HSE06 ΔSCF on r²SCAN+rVV10 geometries gives an N atom (in C2H6N; bonded to 2 C, and to Ge of the surface) of reacted Ta(NMe2)5 (split into C8H24N4Ta (on Ge) and C2H6N (on Ge)) on clean (100) surface of germanium with p(2×2) ordering of buckled dimers (adsorbate coverage of 0.78 per nm²) (remark: not checked against measurements; other products may be lower) a core-level N 1s binding-energy shift (relative to N bonded to 2 C and Ta in gaseous Ta(NMe2)5, a mean over 5 such atoms) of -0.46 eV.
r²SCAN ΔSCF predicts that the Y-N pair (Y_Al–N_i) in 2H-AlN (charge -1, atom: N with 1 N at 1.49 Å, 2 Al at 1.76 to 1.87 Å and 1 Y at 2.19 Å, part of the defect) (remark: such values missed their lab check) has a core-level N 1s binding-energy shift (relative to the perfect crystal) of -0.94 eV, an initial-state part of the N 1s shift (relative to the perfect crystal) of -0.87 eV and a final-state (screening) part of the N 1s shift (relative to the perfect crystal) of -0.07 eV.
PBEsol ΔSCF on r²SCAN geometries predicts that the N-Sn pair (N_O–Sn_Hf) in m-HfO2 (charge +1, on the O site with 3 Hf at 2.04 to 2.14 Å, atom: N with 1 O at 1.51 Å, 1 Sn at 2.11 Å and 2 Hf at 2.20 Å, part of the defect) (remark: such values missed their lab check) has a core-level N 1s binding-energy shift (relative to N on O's site at charge -1) of 2.92 eV.
HSE06 ΔSCF on r²SCAN+rVV10 geometries predicts that an N atom (in C6H18N3Sn; bonded to 2 C and Sn) of the adsorbed product of the step Sn(NMe2)4 → Sn(NMe2)3* + NMe2* on pristine wurtzite ZnO(10-10) (adsorbate coverage of 0.75 per nm²) (remark: not checked against measurements; the product may have lower forms) has a core-level N 1s binding-energy shift (relative to N bonded to 2 C and Sn in gaseous Sn(NMe2)4) of 0.05 eV.
PBEsol ΔSCF on HSE06 geometries predicts that an N atom (bonded to 3 Si at 1.69 to 1.75 Å; 4.0 Å from the defect's centre; 0.4 Å into the amorphous Si4O5N2 from the interface) at a regular Si-Si bond with added 2 H (charge 0; 1.0 Å into the Si from the interface) in a stack of Si4O5N2 film on the Si(001) substrate (remark: atoms' shifts narrowly missed their lab check; one small model of the interface; a bond of the stack has broken) has a core-level N 1s binding-energy shift (relative to the mean line inside the amorphous Si4O5N2 without the defect) of -0.85 eV, an initial-state part of the N 1s shift (relative to the mean line inside the amorphous Si4O5N2 without the defect) of -0.31 eV and a final-state (screening) part of the N 1s shift (relative to the mean line inside the amorphous Si4O5N2 without the defect) of -0.54 eV.
RPBE ΔSCF on r²SCAN+rVV10 geometries predicts that an N atom (in N2, which has no bond to the surface; bonded to N; one of 2 alike) of reacted N2O (split into N2 (with no bond to the surface) and O (on Al)) on clean (111) surface of aluminum (adsorbate coverage of 0.91 per nm²) (remark: not checked against measurements; other products may be lower; a charge-transfer final state, so the main line may lie higher) has a core-level N 1s binding-energy shift (relative to N bonded to N in gaseous N2O, after adding the adsorbate-free surface's work function) of -3.95 eV.
r²SCAN ΔSCF on HSE06 geometries gives an N atom (bonded to 1 Al at 1.93 Å, 1 Si at 1.97 Å and 3 Ga at 1.97 to 2.31 Å; bonded to the added Si; 3.6 Å into the Al0.25Ga0.75N from the interface at the metal face (0001) of Al0.25Ga0.75N) at a Ga dangling bond (backed by three N) with Si in place of the Ga (charge +2; 1.6 Å into the Al0.25Ga0.75N from the interface at the metal face (0001) of Al0.25Ga0.75N) in a stack of SiO2 on the polar faces of Al0.25Ga0.75N (remark: atoms' shifts narrowly missed their lab check; one small model of the interface) a core-level N 1s binding-energy shift (relative to the mean line inside the Al0.25Ga0.75N without the defect) of 1.47 eV.
PBEsol ΔSCF on HSE06 geometries predicts that an N atom (bonded to 1 Al at 1.90 Å and 3 Ga at 1.94 to 1.97 Å; 3.2 Å from the defect's centre; 1.6 Å into the Al0.25Ga0.75N from the interface at the N face (000-1) of GaN) at an N vacancy (charge +1; 1.6 Å into the Al0.25Ga0.75N from the interface at the N face (000-1) of GaN) in a stack of pseudomorphic Al0.25Ga0.75N on GaN(0001) (remark: atoms' shifts narrowly missed their lab check; one small model of the interface; the alloy is an ordered stand-in) has a core-level N 1s binding-energy shift (relative to the same atom without the defect) of 0.37 eV, an initial-state part of the N 1s shift (relative to the same atom without the defect) of 0.49 eV and a final-state (screening) part of the N 1s shift (relative to the same atom without the defect) of -0.12 eV.
HSE06 ΔSCF on r²SCAN+rVV10 geometries predicts that an N atom (bonded to 2 H and C, and to Si of the surface) of intact adsorbed BuNH2 on amorphous SiO2 bearing 4.1 fluorine atoms per square nanometer (adsorbate coverage of 0.69 per nm²) (remark: not checked against measurements; one small patch, and a learned potential made the glass; the surface is metastable, as it has a lower form) has a core-level N 1s binding-energy shift (relative to N bonded to 2 H and C in gaseous BuNH2) of 2.59 eV.
PBEsol ΔSCF on r²SCAN+rVV10 geometries predicts that an N atom (in a molecule with no bond to the surface; bonded to H and 2 C) of intact adsorbed pyrrole on clean (111) surface of copper (adsorbate coverage of 1.14 per nm²) (remark: not checked against measurements; a charge-transfer final state, so the main line may lie higher) has a core-level N 1s binding-energy shift (relative to N bonded to H and 2 C in gaseous pyrrole, after adding the adsorbate-free surface's work function) of -0.88 eV.
PBEsol ΔSCF on r²SCAN geometries predicts that Mg on Al's site next to N on O's site in rhombohedral LaAlO3 (space group R-3c) (charge +2, atom: N with 2 O at 1.46 to 1.51 Å, 1 Al at 1.84 Å and 2 La at 2.42 to 2.66 Å, part of the defect) (remark: such values missed their lab check) has a core-level N 1s binding-energy shift (relative to N on O's site at charge -1) of 6.35 eV.
PBEsol ΔSCF on r²SCAN+rVV10 geometries gives an N atom (in C11H24HfN3; bonded to 2 C and Hf; N-C 1.44 to 1.45 Å, N-Hf 2.04 Å) of reacted HfCp(NMe2)3 (turned into C11H24HfN3 (with H from the slab, on O)) on ZrO2(-111) (monoclinic, hydroxylated, bridging OH at 4.5 nm⁻²) (adsorbate coverage of 0.75 per nm²) (remark: not checked against measurements; other products may be lower) a core-level N 1s binding-energy shift (relative to N bonded to 2 C and Hf in gaseous HfCp(NMe2)3, a mean over 3 such atoms) of -0.45 eV.
r²SCAN ΔSCF on r²SCAN+rVV10 geometries gives an N atom (bonded to 2 C and Hf, and to Pt of the surface; one of 2 alike) of intact adsorbed Hf(NMe2)4 on clean (111) surface of platinum (adsorbate coverage of 0.94 per nm²) (remark: not checked against measurements) a core-level N 1s binding-energy shift (relative to N bonded to 2 C and Hf in gaseous Hf(NMe2)4, after adding the adsorbate-free surface's work function) of 0.76 eV, an initial-state part of the N 1s shift (relative to N bonded to 2 C and Hf in gaseous Hf(NMe2)4, after adding the adsorbate-free surface's work function) of 3.46 eV and a final-state (screening) part of the N 1s shift (relative to N bonded to 2 C and Hf in gaseous Hf(NMe2)4, after adding the adsorbate-free surface's work function) of -2.70 eV.
HSE06 ΔSCF on r²SCAN+rVV10 geometries predicts that an N atom (bonded to 2 C and Sn, and to Mg of the surface; one of 3 alike) of intact adsorbed Sn(NMe2)4 on bare, unpassivated (100) MgO (adsorbate coverage of 0.71 per nm²) (remark: not checked against measurements) has a core-level N 1s binding-energy shift (relative to N bonded to 2 C and Sn in gaseous Sn(NMe2)4) of -0.62 eV.
r²SCAN ΔSCF on r²SCAN+rVV10 geometries gives an N atom (in C6H18N3Ti; bonded to 2 C and Ti) of the adsorbed product of the step Ti(NMe2)4 → Ti(NMe2)3* + NMe2* on clean (110) surface of tantalum (adsorbate coverage of 0.81 per nm²) (remark: not checked against measurements; the product may have lower forms) a core-level N 1s binding-energy shift (relative to N bonded to 2 C and Ti in gaseous Ti(NMe2)4, after adding the adsorbate-free surface's work function) of 0.10 eV, an initial-state part of the N 1s shift (relative to N bonded to 2 C and Ti in gaseous Ti(NMe2)4, after adding the adsorbate-free surface's work function) of 1.93 eV and a final-state (screening) part of the N 1s shift (relative to N bonded to 2 C and Ti in gaseous Ti(NMe2)4, after adding the adsorbate-free surface's work function) of -1.83 eV.
HSE06 ΔSCF predicts that an N atom (bonded to 1 Si at 1.76 Å and 3 Ga at 1.92 to 2.02 Å; 2.0 Å from the defect's centre; 0.9 Å into the GaN from the interface) at a Ga dangling bond (backed by three N) (charge 0; spin moment 1 μB; 0.6 Å into the GaN from the interface) in a stack of SiO2 on (1-100) GaN (remark: atoms' shifts narrowly missed their lab check; one small model of the interface; the mean of any spin-split line) has a core-level N 1s binding-energy shift (relative to the same atom without the defect) of -0.08 eV.
HSE06 ΔSCF on r²SCAN+rVV10 geometries predicts that an N atom (in N2, which has no bond to the surface; bonded to N; one of 2 alike) of reacted N2O (split into N2 (with no bond to the surface) and O (on Si)) on Cl:Si0.5Ge0.5(100)-(2×1) with both atoms of every dimer singly Cl-terminated (adsorbate coverage of 0.82 per nm²) (remark: not checked against measurements; one random arrangement of the alloy; other products may be lower; less sure, as electrons probably drifted into a level that the hole pulls down; a charge-transfer final state, so the main line may lie higher) has a core-level N 1s binding-energy shift (relative to N bonded to N in gaseous N2O) of -1.45 eV.
r²SCAN ΔSCF on r²SCAN+rVV10 geometries predicts that an N atom (bonded to H, C and Si, and to Mo of the surface; one of 2 alike) of intact adsorbed SiH2(NHtBu)2 on bare Mo(110) (coverage 0.65 per nm²) (remark: not checked against measurements; at best metastable, as a reacted form is lower) has a core-level N 1s binding-energy shift (relative to N bonded to H, C and Si in gaseous SiH2(NHtBu)2, after adding the adsorbate-free surface's work function) of -0.15 eV, an initial-state part of the N 1s shift (relative to N bonded to H, C and Si in gaseous SiH2(NHtBu)2, after adding the adsorbate-free surface's work function) of 2.44 eV and a final-state (screening) part of the N 1s shift (relative to N bonded to H, C and Si in gaseous SiH2(NHtBu)2, after adding the adsorbate-free surface's work function) of -2.59 eV.
RPBE ΔSCF on r²SCAN+rVV10 geometries gives an N atom (in C8H24N4Ta; bonded to 2 C and Ta; one of 2 alike) of the adsorbed product of the step Ta(NMe2)5 → Ta(NMe2)4* + NMe2* on clean (111) surface of iridium (adsorbate coverage of 0.98 per nm²) (remark: not checked against measurements; the product may have lower forms; a charge-transfer final state, so the main line may lie higher) a core-level N 1s binding-energy shift (relative to N bonded to 2 C and Ta in gaseous Ta(NMe2)5, a mean over 5 such atoms, after adding the adsorbate-free surface's work function) of 0.45 eV.
PBEsol ΔSCF on HSE06 geometries gives an N atom (bonded to 3 Ga at 1.94 to 1.95 Å and 1 Ge at 2.02 Å; bonded to the added Ge; 1.6 Å into the GaN from the interface at the Ga face (0001) of GaN) at a Ga dangling bond (backed by three N) with Ge in place of the Ga (charge 0; 0.6 Å into the GaN from the interface at the Ga face (0001) of GaN) in a stack of Al2SiO5 on (0001) GaN (remark: atoms' shifts narrowly missed their lab check; one small model of the interface) a core-level N 1s binding-energy shift (relative to the mean line inside the GaN without the defect) of -0.09 eV, an initial-state part of the N 1s shift (relative to the mean line inside the GaN without the defect) of -0.04 eV and a final-state (screening) part of the N 1s shift (relative to the mean line inside the GaN without the defect) of -0.05 eV.
PBEsol ΔSCF on r²SCAN+rVV10 geometries predicts that an N atom (in C4H13N2OZr; bonded to 2 C and Zr) of the adsorbed product of the step O-Zr(NMe2)3* + H2O → O-Zr(NMe2)2(OH)* + HNMe2 (earlier: Zr(NMe2)4 binds at O-H and loses NMe2 as HNMe2) on amorphous InGaZnO4 bearing 6.9 OH groups per square nanometer (adsorbate coverage of 0.86 per nm²) (remark: not checked against measurements; one small patch, and a learned potential made the glass; the surface is metastable, as it has a lower form; the product may have lower forms) has a core-level N 1s binding-energy shift (relative to N bonded to 2 C and Zr in gaseous Zr(NMe2)4) of -0.32 eV.
PBEsol ΔSCF on r²SCAN+rVV10 geometries predicts that an N atom (bonded to 2 C and Si) of intact adsorbed SiH2(NEt2)2 on Ru(0001), with a quarter layer of O in hcp hollows (2×2) (coverage 0.57 per nm²) (remark: not checked against measurements; partly dissociated, with a bond stretched by over 18%; at best metastable, as a reacted form is lower; a bond of the surface opens) has a core-level N 1s binding-energy shift (relative to N bonded to 2 C and Si in gaseous SiH2(NEt2)2, after adding the adsorbate-free surface's work function) of -0.16 eV.
HSE06 ΔSCF on r²SCAN+rVV10 geometries gives an N atom (bonded to 2 H and C, and to Ga of the surface; donating an H bond to O) of intact adsorbed aniline on bare (010) face of beta-Ga2O3 (adsorbate coverage of 0.73 per nm²) (remark: not checked against measurements; the surface is metastable, as it has a lower form) a core-level N 1s binding-energy shift (relative to N bonded to 2 H and C in gaseous aniline) of 0.96 eV.
PBEsol ΔSCF on HSE06 geometries predicts that an N atom (bonded to 3 Ga at 1.84 to 1.85 Å; 2.1 Å from the defect's centre; 6.1 Å into the GaN from the interface at the N face (000-1) of GaN) at a Ga vacancy (charge -3; 6.1 Å into the GaN from the interface at the Ga face (0001) of GaN) in a stack of Al2O3 on (0001) GaN (remark: atoms' shifts narrowly missed their lab check; one small model of the interface; the glass has partly ordered) has a core-level N 1s binding-energy shift (relative to the same atom without the defect) of -2.25 eV, an initial-state part of the N 1s shift (relative to the same atom without the defect) of -2.29 eV and a final-state (screening) part of the N 1s shift (relative to the same atom without the defect) of 0.04 eV.
r²SCAN ΔSCF predicts that the Be-N pair (Be_C–N_C) in diamond (C) (charge -1, atom: N with 3 C at 1.51 Å and 1 Be at 1.65 Å, part of the defect) (remark: such values missed their lab check; one k-point can split like atoms by about 0.3 eV) has a core-level N 1s binding-energy shift (relative to N on C's site at charge +1) of -3.39 eV, an initial-state part of the N 1s shift (relative to N on C's site at charge +1) of -3.90 eV and a final-state (screening) part of the N 1s shift (relative to N on C's site at charge +1) of 0.51 eV.
LAK ΔSCF on r²SCAN geometries gives an N atom (bonded to 4 Ti at 1.99 to 2.19 Å; 3.6 Å from the defect's centre; in the electrode's outer plane) at interstitial O (2.5 Å into the monoclinic ZrO2(010) from the electrode's outer plane) in a stack of (010)-oriented monoclinic ZrO2 between two (001)-oriented TiN electrodes with O added at an areal density of 5.5 nm⁻² (remark: atoms' shifts narrowly missed their lab check; one small model of the interface; includes a wider rearrangement of the stack; atoms move off their sites) a core-level N 1s binding-energy shift (relative to the same atom without the defect) of -0.51 eV.
RPBE ΔSCF on r²SCAN+rVV10 geometries gives an N atom (in NH3, which has no bond to the surface; bonded to 3 H; accepting an H bond from N, donating an H bond to N) of reacted NH2 (turned into NH3 (with H from the slab, with no bond to the surface)) on TiN(111), with a full layer of NH in the places of the next N (coverage 1.08 per nm²) (remark: not checked against measurements; an idealized termination; other products may be lower; a charge-transfer final state, so the main line may lie higher) a core-level N 1s binding-energy shift (relative to N bonded to 3 H in gaseous NH3, after adding the adsorbate-free surface's work function) of -3.46 eV.
PBEsol ΔSCF on r²SCAN+rVV10 geometries predicts that an N atom (in H3N2; bonded to H and N, and to 2 W of the surface) of the adsorbed product of the step N2H4 → NHNH2* + H* (N2H4 dissociates at a bond to H) on W(110), with half a layer of O in threefold hollows (2×1) (coverage 0.88 per nm²) (remark: not checked against measurements; the product may have lower forms) has a core-level N 1s binding-energy shift (relative to N bonded to 2 H and N in gaseous N2H4, after adding the adsorbate-free surface's work function) of -1.18 eV.
r²SCAN ΔSCF predicts that the In-Mg pair (In_Ga–Mg_Ga) in wurtzite GaN (charge -1, atom: N with 2 Ga at 1.89 Å, 1 Mg at 2.02 Å and 1 In at 2.08 Å, 2.0 Å from the defect) (remark: such values missed their lab check) has a core-level N 1s binding-energy shift (relative to the perfect crystal) of -1.19 eV, an initial-state part of the N 1s shift (relative to the perfect crystal) of -1.25 eV and a final-state (screening) part of the N 1s shift (relative to the perfect crystal) of 0.06 eV.
r²SCAN ΔSCF on HSE06 geometries predicts that an N atom (bonded to 2 Si at 1.70 to 1.73 Å and 1 Ga at 1.86 Å; 2.9 Å from the defect's centre; 1.1 Å into the amorphous Si3N4 from the interface at the metal face (0001) of Al0.25Ga0.75N) at an N dangling bond (backed by two Si and one Al) with Se in place of the N (charge 0; 1.4 Å into the amorphous Si3N4 from the interface at the metal face (0001) of Al0.25Ga0.75N) in a stack of Si3N4 on polar-face Al0.25Ga0.75N (remark: atoms' shifts narrowly missed their lab check; one small model of the interface) has a core-level N 1s binding-energy shift (relative to the same atom without the defect) of -0.15 eV.
PBEsol ΔSCF on r²SCAN+rVV10 geometries gives an N atom (in C11H24HfN3; bonded to H, 2 C and Hf) of reacted HfCp(NMe2)3 (turned into C11H24HfN3 (with H from the slab, on O)) on β-Si3N4(0001) (6.0 OH/nm², 6.0 NH/nm²) (adsorbate coverage of 0.67 per nm²) (remark: not checked against measurements; the surface is metastable, as it has a lower form; other products may be lower) a core-level N 1s binding-energy shift (relative to N bonded to 2 C and Hf in gaseous HfCp(NMe2)3, a mean over 3 such atoms) of 2.31 eV.
PBEsol ΔSCF on r²SCAN geometries predicts that the Be-Si pair (Be_B–Si_B) in hexagonal BN (at the measured lattice, charge 0, atom: N with 1 B at 1.40 Å, 1 Be at 1.56 Å and 1 Si at 1.62 Å, 1.6 Å from the defect) (remark: such values missed their lab check) has a core-level N 1s binding-energy shift (relative to the perfect crystal) of -1.32 eV.